r2SCAN gives trigonal Al₂InBN₄ (No. 156) a unit-cell edge length a of 3.094 angstrom, a cell length c of 10.15 angstrom, a mass per unit volume of 4.647 g/cm³ and a mean nearest-neighbour distance of 1.788 angstrom.
PBEsol gives rhombohedral AlGaPSb (No. 160) a unit-cell edge length a of 4.087 angstrom, a cell length c of 20.13 angstrom, a mass per unit volume of 4.266 g/cm³, a mean nearest-neighbour distance of 2.437 angstrom, a shortest P nearest-neighbour distance of 2.363 angstrom and a maximum distance from P to its first-shell neighbors of 2.454 angstrom.